DFT results

- Mg3V2O8 (Cmce), (131) face: r²SCAN γ_surf 0.96 J/m2